The neutral Sn vacancy (site 2 of 6) in ordered Sn0.375Ge0.4375Si0.1875 [Pm] (32-site supercell, all Δμ = 0 relative to the elemental phases) was studied in r2SCAN (remark: doubtful), where its ΔE_f equals 1.95 eV. The neutral Zn vacancy in CaZn2P2 [P-3m1] (30-site supercell, all Δμ = 0 relative to the elemental phases) was studied in LDA (remark: doubtful: it includes the strain energy of another functional's geometry), where its ΔE_f equals 2.39 eV.